First-principles data

DFT (PBEsol) predicts that MgZrN2 (P3m1) has a K0 of 174 GPa. HSE06 hybrid DFT gives Fe5Al3 (Cmmm, #65) (under uniaxial strain of -1.5% in the [001] direction) (remark: doubtful: the cells may be in different spin or electronic states, so their differences needn't come from the stated change) a DOS within ~0.2 eV of EF of 0.302 states/eV per atom, an electron spin polarization in an energy window around EF of -10.11 % and a highest spin moment of any atom of 2.927 μ_B.